{"compound": "Sc3Ag2Al2", "space_group": "Cmmm", "method": "r²SCAN", "elastic constant (C11) [GPa]": 142, "elastic constant (C12) [GPa]": 68.4, "elastic constant (C13) [GPa]": 63.0, "elastic constant (C22) [GPa]": 120, "elastic constant (C23) [GPa]": 49.2, "elastic constant (C33) [GPa]": 115}
{"compound": "MgCo6GaC2", "space_group": "Fm-3m", "method": "r²SCAN", "elastic constant (C11) [GPa]": 367, "elastic constant (C12) [GPa]": 126, "elastic constant (C44) [GPa]": 86.1}